Within DFT (PBEsol), V3Cr3Ge2 (R32) is found to have an average volume per atom of 12.3 Å^3/atom.